Formula, Symmetry, Case, Theory, Remark, Forward hop barrier [eV]
hexagonal Ru, No. 194, "hop of a single Ni impurity into an adjacent Ru vacancy, jump vector (1, 1, 0) in fractional coordinates, jump length 2.7 Å", RPBE, not checked against measurements, 1.41